[PBE+D3(BJ)] trigonal ZrPtSe₄ in P3̄m1, #164, +0.8% biaxial strain parallel to (0001): volume = 22.5 Å³ per atom
[r2SCAN+D3(BJ)] monoclinic Sr₂ScTaO₆ in C2/c, #15, +1.5% biaxial strain parallel to (001): energy relative to the unstrained cell = 5.581 meV/atom, mean in-plane stress, positive in tension = 4.819 GPa
[r2SCAN+D3(BJ)] tetragonal Cs₂SnCdCl₆ in P4/mmm, #123: mean electron mass = 0.36 electron masses
[PBE+D3(BJ)] trigonal ordered NbS₀.₅SeTe₀.₅ in P3m1, #156: volume = 21.5 Å³ per atom
[GGA-PBEsol] trigonal Nb₂CN in P3̄m1, #164, +1% biaxial strain parallel to (0001): density of states within about 0.2 eV of the Fermi level = 0.443 states/eV per atom, energy relative to the unstrained cell = 4.115 meV/atom, mean in-plane stress, positive in tension = 6.373 GPa
[vdW-DF-cx] orthorhombic ordered Mg₀.₂₅Zn₀.₇₅O in Amm2, #38, uniaxial [010] strain of -1.6%: volume = 12.0 Å³ per atom
[GGA-PBEsol] cubic Ru₂FeV in Fm3̄m, #225, at the lattice parameters of Ru₂FeSn: mean distance to the nearest neighbour = 2.662 Å, mean distance from the V site to its 8 nearest neighbours = 2.662 Å
[GLLB-SC] orthorhombic K₂GeAs₂ in Ibam, #72: mean electron mass = 1.49 electron masses